{"formula": "monoclinic K₄Hf₃Se₁₄", "sg": "#15", "xc": "r2SCAN+rVV10", "density [g/cm³]": 5.02, "energy above competing phases [meV/atom]": -20, "cohesive energy [eV/atom]": 4.08}
{"formula": "monoclinic RbOCN (rubidium cyanate)", "sg": "#8", "xc": "r2SCAN+rVV10", "density [g/cm³]": 2.97, "cohesive energy [eV/atom]": 5.14}
{"formula": "PtTl", "sg": "P6/mmm", "xc": "r2SCAN", "density [g/cm³]": 15.17, "energy above competing phases [meV/atom]": 23, "cohesive energy [eV/atom]": 4.05, "states at Fermi level [per eV per atom]": 0.27}
{"formula": "triclinic Ni₁₁P₄", "sg": "#1", "xc": "r2SCAN", "density [g/cm³]": 7.65, "energy above competing phases [meV/atom]": 52, "cohesive energy [eV/atom]": 4.72, "states at Fermi level [per eV per atom]": 0.55}
{"formula": "MgZn2-type ThTc₂", "xc": "r2SCAN", "density [g/cm³]": 12.26, "energy above competing phases [meV/atom]": -9, "cohesive energy [eV/atom]": 6.28, "states at Fermi level [per eV per atom]": 0.72}
{"formula": "hexagonal KI (potassium iodide)", "sg": "#194", "xc": "r2SCAN", "density [g/cm³]": 2.48, "energy above competing phases [meV/atom]": 67, "cohesive energy [eV/atom]": 2.70, "expt.": "KI (Fm-3m): cohesive energy = 2.712 eV per atom; KI (cubic, Fm-3m): density = 3.13 g/cm³ (specific gravity)"}
{"formula": "BaHI", "sg": "P4/nmm", "xc": "r2SCAN", "density [g/cm³]": 5.01, "energy above competing phases [meV/atom]": -45, "cohesive energy [eV/atom]": 3.32, "expt.": "density = 4.8 g/cm³ (PbClF type, 298 K)"}
{"formula": "cubic Ba₃SiS", "sg": "#221", "xc": "r2SCAN+rVV10", "density [g/cm³]": 3.80, "energy above competing phases [meV/atom]": 365, "cohesive energy [eV/atom]": 3.81, "states at Fermi level [per eV per atom]": 0.06}